Formula & System & Functional & Remark & Initial-state ΔBE(O 1s) vs. the O mean in the defect-free film [eV] & O 1s binding energy shift in the initial-state approximation, relative to the same atom without the defect [eV] \\
\hline
amorphous-phase InGaZnO$_4$ & O atom (bonded to 2 In and 2 Ga; 2.61 Å from the defect) at an O vacancy holding one H (charge +1; as H on metal; the missing O was bonded to 1 In, 1 Ga and 1 Zn; nearest metals Ga at 2.0 Å, In at 2.3 Å, Zn at 2.5 Å, Ga at 2.8 Å and Ga at 3.2 Å) & r2SCAN meta-GGA & not checked against measurements; a learned potential made the glass; without the cell's charged background, about 0.2 eV higher per unit of positive charge; with the core hole its sign may differ & 0.65 & 0.02 \\